Task: estimate the PBEsol ΔSCF on r2SCAN geometries result for Y on Hf's site next to Y on Zr's site in HfZrO4 (Pc) (polar orthorhombic phase, Hf and Zr in alternate (001) planes, charge 0, atom: Y with 8 O at 2.15 to 3.03 Å, part of the defect) (remark: such values missed their lab check, which had only other elements).
Answer: core-level Y 3d binding-energy shift (relative to Y on Hf's site at charge -1) 0.12 eV